First-principles data

At the DFT-PBEsol level, ZnCd₃SSe₂Te [Cm, No. 8] ([010] axis strained uniaxially by +3%) shows a lowest optical phonon at the zone centre (negative if imaginary) of 32.84 cm⁻¹. At the DFT-r2SCAN level, ordered AlP₀.₆As₀.₄ [Imm2, No. 44] shows a lowest optical phonon at the zone centre (negative if imaginary) of 92.57 cm⁻¹, a mean lattice thermal conductivity at 300 K of 42.74 W/(m K) and a mean lattice thermal conductivity at 300 K with a single isotope of each element of 42.74 W/(m K). According to DFT-PBEsol, PtSiS [Pca21] (at 5 GPa) has a lowest optical phonon at the zone centre (negative if imaginary) of 120.2 cm⁻¹, a mean electronic relative permittivity of 14.71 and a long-wavelength refractive index (mean over directions) of 3.836. At the DFT-PBEsol level, NaBC [P6₃/mmc, No. 194] (-1.5% biaxial strain parallel to (0001)) shows a lowest optical phonon at the zone centre (negative if imaginary) of 156.5 cm⁻¹. According to DFT-r2SCAN, Cd4SnSe5 [I4/mmm] (-1% uniaxial strain along [110]) has a lowest optical phonon at the zone centre (negative if imaginary) of 33.23 cm⁻¹. According to DFT-PBEsol, Sr₂PtAgN [P4/mmm, No. 123] has a lowest optical phonon at the zone centre (negative if imaginary) of 39.35 cm⁻¹, a resistivity from phonons at 300 K (in the basal plane) of 17.52 μΩ cm, a resistivity from phonons at 300 K (along c) of 5.435 μΩ cm, an electron-phonon coupling constant λ of 0.165 and an electrons' mean free path at 300 K of 18.13 nm. When unstrained TiO2 (anatase, I41/amd) is measured, the refractive index is 2.5 (visible light, approximate average value). When unstrained TiO2 (rutile, P42/mnm) is measured, the electronic permittivity is 7. According to DFT-r2SCAN, bronze-phase TiO₂ ([010] axis strained uniaxially by -0.5%) has a lowest optical phonon at the zone centre (negative if imaginary) of 130.6 cm⁻¹, a mean electronic relative permittivity of 5.526 and a long-wavelength refractive index (mean over directions) of 2.351. At the MACE-MPA-0 (machine-learned potential) level, AlInO₃ [P6₃/mmc, No. 194] shows a lowest optical phonon at the zone centre (negative if imaginary) of -178.7 cm⁻¹. According to DFT-PBEsol, RbScO2 [P4/nmm] (at 3 GPa) has a lowest optical phonon at the zone centre (negative if imaginary) of 75.25 cm⁻¹, a mean electronic relative permittivity of 3.426, a long-wavelength refractive index (mean over directions) of 1.851 and a birefringence (extraordinary less ordinary index) of 0.066. At the r2SCAN+D3(BJ) level, h-GaTe ([1-100] axis strained uniaxially by -2.4%) shows a lowest optical phonon at the zone centre (negative if imaginary) of 15.68 cm⁻¹. At the rVV10 level, TiPtS₂Se₂ [P3m1, No. 156] ([1-100] axis strained uniaxially by -1%) shows a lowest optical phonon at the zone centre (negative if imaginary) of 30.52 cm⁻¹. According to DFT-PBEsol, SrAcGaO₄ [I4mm, No. 107] has a lowest optical phonon at the zone centre (negative if imaginary) of 93.95 cm⁻¹, a mean electronic relative permittivity of 4.482, a long-wavelength refractive index (mean over directions) of 2.117 and a birefringence (extraordinary less ordinary index) of 0.014. At the PET-MAD-S 1.6+D3(BJ) (machine-learned potential) level, SbGa₃Se₄Te₂ [Cm, No. 8] shows a lowest optical phonon at the zone centre (negative if imaginary) of 27.12 cm⁻¹. At the DFT (LDA) level, F [R-3m, No. 166] (at p = 4 GPa) shows a lowest optical phonon at the zone centre (negative if imaginary) of 23.23 cm⁻¹. At the DFT-PBEsol level, beta-Sn ([100] axis strained uniaxially by +1%) shows a lowest optical phonon at the zone centre (negative if imaginary) of 43.10 cm⁻¹. At the DFT-r2SCAN level, InScO₃ [Imma, No. 74] (lattice fixed to that of YScO₃) shows a lowest optical phonon at the zone centre (negative if imaginary) of 42.69 cm⁻¹.